1. aminated monoclinic HfO2(001) (bridging NH2: 3.8 nm⁻², bridging OH: 3.8 nm⁻²), surface Hf atom (bonded to 5 O and N, and to F of the adsorbate; 1.1 Å below the adsorbate-free surface's top heavy atom) beside reacted XeF2 (split into Xe (with no bond to the surface) and 2 × F (on Hf)), at a coverage of 0.95/nm²: PBEsol ΔSCF on r²SCAN+rVV10 geometries (remark: its lab check passed, but had no case like this; the surface is metastable, as it has a lower form; other products may be lower; less sure for a transition metal in a compound) Hf 4f7/2 binding energy shift relative to the substrate peak -0.15 eV